Simulation summary

When orthorhombic BaZn₂SnGe (Imm2, #44) is calculated with PET-MAD-S 1.6 (machine-learned potential), the E_f is -0.4 eV/atom.
When hexagonal TaZr₃C₂N₂ (P6̄m2, #187) is calculated with r2SCAN, the E_f is -1.3 eV/atom.
When tetragonal MgAl₂Te₄ (I4̄, #82) is calculated with LDA, the E_f is -0.5 eV/atom.
When trigonal Re₃SnS₆Se₂ (P3m1, #156) is calculated with SOGGA (remark: doubtful: it includes the strain energy of another functional's geometry), the E_f is -0.2 eV/atom.